formula & space group & case & method & result \\
\hline
Cu2GaO4Sc & C2/m & - & DFT (PBEsol) & bulk modulus B 154 GPa \\
Cu3PSb & Pmm2 & keeping the Cu3PAs lattice & r²SCAN+D3(BJ) & DOS within ~0.2 eV of EF 0.428 states/eV per atom \\